First-principles data

* CaCu₂O₄ (Pmna), (010) slab, terminated by half a layer of O, with Cu beneath: r²SCAN isotropic part of the surface stress tensor (positive for tension) -2.4 N/m
* Li8N2Te (I41md), N on Te's site: r2SCAN with HSE06 band edges number of unpaired electrons in the +1 charge state 2, number of unpaired electrons in the 0 charge state 1, number of unpaired electrons in the -1 charge state 0.00
* BaBi₂B₄O₁₀ (P2₁/c), interstitial hydrogen (Hᵢ): r2SCAN with HSE06 band edges (−1/+1) charge transition level above the VBM 3.12 eV, (−1/+1) charge transition level below the CBM 1.58 eV
* ilmenite-type CuVO₃ (R3̄), (202̄5) slab, terminated by 2 O, with Cu beneath: r²SCAN specific surface energy 0.63 J/m²
* SrIrP (P2₁3), (110) slab, terminated by half a layer of Sr, with SrIrP beneath: r²SCAN isotropic part of the surface stress tensor (positive for tension) 0.6 N/m
* ordered Mg₀.₂₅Zn₀.₇₅Se (P4̄3m), samarium substitutional on zinc (Sm(Zn)), at the allowed chemical potentials that minimize its formation energy: r2SCAN with HSE06 band edges formation energy with the Fermi level at midgap 1.02 eV
* gamma-Ca₂SiO₄ (Pnma), lithium substitutional on calcium (Li(Ca)), Wyckoff position 4a (0, 0, 0): HSE06 (remark: further charges may be stable) zero-phonon line energy E_ZPL for capture of an electron by the defect with charge 0 5.02 eV, lattice relaxation energy for electron capture by the 0 charge state 1.40 eV, average phonon energy for electron capture in charge state 0 70 meV, lower bound on the electron–phonon coupling strength (Huang–Rhys S) for electron capture at defect charge 0 19.9, classical energy barrier to non-radiative electron capture by the defect in charge state 0 2.35 eV, photoluminescence peak energy for radiative recombination of a conduction-band electron with the defect in charge state 0 3.62 eV
* K₃P₆N₁₁ (P4₁32), excess electron self-trapped as a small polaron: r²SCAN self-trapping energy 0.09 eV, energy level below the conduction band minimum 2.55 eV, energy cost of the lattice distortion 2.46 eV
* SrPtCuGa₂ (P4/nmm), (100) slab, SrPtCuGa₂-terminated, with SrPtCuGa₂ beneath: r²SCAN WF 3.72 eV
* huntite-type YAl₃(BO₃)₄, beryllium substitutional on boron (Be(B)), at (0.56, 0, 0.5) on a 9e lattice site: r2SCAN with HSE06 band edges (remark: further charges may be stable) zero-phonon line energy E_ZPL for capture of an electron by the defect with charge 0 5.65 eV, lattice relaxation energy for electron capture by the 0 charge state 1.39 eV, average phonon energy for electron capture in charge state 0 89 meV, lower bound on the electron–phonon coupling strength (Huang–Rhys S) for electron capture at defect charge 0 15.6, classical energy barrier to non-radiative electron capture by the defect in charge state 0 3.27 eV, photoluminescence peak energy for radiative recombination of a conduction-band electron with the defect in charge state 0 4.26 eV
* Ba(NH₃)(BH₄)₂ (Pnma), (101) slab, terminated by 2 H, with half a layer of H and H beneath: r²SCAN computed surface band gap 5.39 eV
* spinel MgRh₂O₄, (100) slab, terminated by half a layer of Mg, with 2 O beneath: r²SCAN out-of-plane displacement of outer magnesium atoms (positive away from the slab centre) -1.29 Å